Computed values

* WMo₃Se₈ [Imm2]: DFT-PBE theoretical minimum direct energy gap 1.212 eV
* CrMnP [P4/nmm]: DFT-PBE theoretical density 6.513 g cm⁻³, average nearest-neighbour interatomic distance 2.304 Å, unit-cell edge length a 3.458 Å, c-axis length 5.881 Å, ⟨d⟩ from the Cr site to its 9 NNs 2.544 Å
* GaInSe₂, free-standing 2D crystal: PET-OMAD-S+D3(BJ) (machine-learned potential) (remark: without LO-TO splitting) highest Γ-point phonon frequency 270 cm^-1
* WNbO₅ [Amm2], biaxially strained by -2.4% in the (001) plane: SevenNet-0 (machine-learned potential) E_strained − E_unstrained 21.66 meV atom⁻¹, direction-averaged in-plane stress σ_ip (positive for tension) -10.34 GPa
* Fe2CoAu [P4/mmm]: SevenNet-l3i5 (machine-learned potential) (remark: doubtful: it relaxed to a cell whose proportions differ from the given one's by over 8%) atomic volume 13.5 A^3/atom
* PbSiGe₂ [P2], using the SnSiGe₂ cell parameters: DFT (r2SCAN) mean density of states in a window of roughly ±0.2 eV centred on E_F 0.364 states/eV per atom, mean Fermi speed 10.71 10⁵ m/s
* V₂HfCo₂ [I4/mmm]: r2SCAN+rVV10 mean density of states in a window of roughly ±0.2 eV centred on E_F 0.623 states/eV per atom
* Pb₂SnS₃ [I4/mmm], uniaxially strained by +1.5% along [001], zero transverse strain: SCAN E_strained − E_unstrained 2.417 meV atom⁻¹, stress along the uniaxial loading direction (positive for tension) 1.998 GPa
* ZnCd₃S₄ [Cmmm]: PET-OMat-S (machine-learned potential) formation energy -0.50 eV per atom
* As₃N₅ [Imm2]: DFT (r2SCAN) largest As–ligand distance in the first coordination shell 1.884 Å
* TiHfSrCaO₆ [F4̄3m]: DFT-PBE theoretical density 5.771 g cm⁻³, average nearest-neighbour interatomic distance 2.145 Å, unit-cell edge length a 8.031 Å, ⟨d⟩ from the Ca site to its 12 NNs 2.840 Å
* V₂Nb₃CN₄ [Amm2]: DFT-PBEsol mean density of states in a window of roughly ±0.2 eV centred on E_F 0.413 states/eV per atom
* MnNaAsO₄ [Pnma]: DFT (r2SCAN) (remark: not the ground state) largest local spin magnetic moment μ_spin 4.188 Bohr magnetons
* Li2GaAlO4 [C2/m], -3% biaxial strain in the (010) plane: DFT-PBEsol electron band mass 0.50 m_e
* Zr₄C₃N [Pm3̄m]: PET-OMat-S (machine-learned potential) formation energy -1.19 eV per atom
* L12 Ir₃Ta [Pm3̄m]: revPBE c44 247.7 GPa, Hill-averaged Poisson ratio 0.232, polycrystalline longitudinal sound velocity 5.340 km s⁻¹, aggregate shear-wave velocity V_S 3.155 km s⁻¹, Debye temperature Θ_D from the average sound velocity 419.9 K